DFT results

Calculations on BaTi2Nb2O6 in I4/mmm with r2SCAN yield a mean atomic volume of 12.6 Å^3/atom. Calculations on Ba2IrO3 in Immm with r2SCAN yield a highest magnetic moment on any atom of 0.31 μB, a spontaneous magnetization of 0.00 T, an abs((N_↑ − N_↓)/(N_↑ + N_↓)) at E_F of 0.00 % and an energy advantage of parallel spin alignment over the best alternative arrangement of -16 meV per magnetic atom. Calculations on Sc2UO6 in P-31m (temperature: 300, mass of: U, mass: 53.9) with Boltzmann equation in r²SCAN, with U's mass set to 53.9 yield a relative coherence contribution to the lattice thermal conductivity at room temperature (BTE, r2SCAN, one element's mass changed) of 4.90 %, a 4-phonon to total scattering rate ratio τ_4ph⁻¹/τ_tot⁻¹ for heat-carrying modes with one element's mass rescaled (phonon BTE, r2SCAN, 300 K) of 4.7 %, a Λ_50 at room temperature (phonon BTE, r2SCAN, mass of one element changed) of 26.3 nm, a BTE-calculated LTC along the a axis at room temperature using r2SCAN with one element assigned a different mass of 12.27 W/m-K, a b-axis lattice thermal conductivity at room temperature (BTE, r2SCAN) with the atomic mass of one element changed of 12.27 W/m-K and a κ_L along c at room temperature (r2SCAN BTE, mass of one atomic species changed) of 12.92 W/m-K. Calculations on Na2CrO4 in Cmcm with r2SCAN yield a G-modulus of 22 GPa and a Young's modulus of elasticity of 57 GPa. Calculations on RbYTe2 in P6_3/mmc with r²SCAN+rVV10 yield an E_f of -1.66 eV per atom. Calculations on SnSi2Te6 in C2/c (temperature: 600, bands: hse06, carriers: holes, doping: 19) with perturbation theory (r²SCAN) yield a high-frequency dielectric constant used as input to AMSET of 10.0. With r²SCAN+rVV10, we obtain for NaLi6Cu6 in Immm a density of 3.95 g cm⁻³, an energy relative to the most stable decomposition products of 42 meV atom⁻¹, a cohesive energy per atom of 2.71 eV per atom and a density of states at the Fermi energy of 0.30 per eV per atom. With rev-vdW-DF2, we obtain for Nb3Se2 in I4/mmm a total magnetic moment per atom of 0.00 μB/atom.